According to AM05, Mg3ZnSi2O8 (R-3m) has an E_form of -2.55 eV per atom.
At the rigid-ion Morse (force field) level, tetragonal ordered Ge0.5Sn0.5O2 (P-421m, tetragonal) shows a cell volume per atom of 10.6 Å3/atom.
According to DFT-PBE, rhombohedral InScO3 (R3c, rhombohedral) (pressure: 20 GPa) has a calculated electronic band gap of 3.42 eV.
According to DFT-PBE, monoclinic ordered In0.25Ga0.25Al0.5N (Cm, monoclinic) (+4.5% axial strain in the [001] direction) has a lattice parameter a of 12.05 angstrom, a length of lattice vector b of 3.210 angstrom, a c-axis lattice parameter of 11.82 angstrom, a density of 4.909 g/cm³, a ⟨d_NN⟩ of 1.952 angstrom and a d_min(Ga–first shell) of 1.927 angstrom.